Simulation summary

Q: What does rev-vdW-DF2//r2SCAN+rVV10 give for the reaction [C4H7O2]* + Ru(tmm)(CO)3 → [C4H7O2]Ru(tmm)(CO)2* + CO (Ru(tmm)(CO)3 = tricarbonyl(trimethylenemethane)ruthenium) at a full inhibitor layer of butanoic acid (bound by nPrCOOH + OH* → C4H7O2* + H2O; 3.4 per nm²), less one molecule per cell, on non-crystalline SiO₂ with 4.1 surface OH groups per square nanometer (1.45 nm² surface unit cell) (remark: not checked against measurements; an unconfirmed saddle; one patch of a glass that a learned potential made; the slab has a lower form)?
A: The transition-state energy relative to the separated reactants is 1.13 eV and the activation barrier from the adsorbed state is 1.67 eV.